Computed values

| Formula | Space group | Case | Functional | Remark | Net magnetic moment [μB/atom] |
|---|---|---|---|---|---|
| tetragonal TiAu5As | P4/mmm | - | vdW-DF-C09 | - | 0.06 |
| rhombohedral CuAgIrBr6 | R3 | +2.4% biaxial strain in (0001), no Poisson relaxation | DFT (LDA) | doubtful: the smearing may have much effect on the result | 0.07 |
| monoclinic Sr2MnWO6 | P2_1/c | (100) in-plane biaxial strain of +1.6% | PBEsol0 | not the ground state | 0.50 |
| trigonal Eu2H3Cl | P-3m1 | - | DFT-r2SCAN | - | 2.33 |
| Sr4Cr3O10 | I4/mmm | -1.6% biaxial strain in the (001) plane | DFT-PBEsol | not the ground state | 0.34 |
| VS | P63mc | spins parallel | DFT-PBEsol | - | 1.14 |
| rhombohedral rhenium hexafluoride | R-3 | under 2 GPa | r²SCAN+D3(BJ) | - | 0.14 |
| cubic WNi4Al | F-43m | in the unit cell of WMn4Al | HSE03 | doubtful | 0.89 |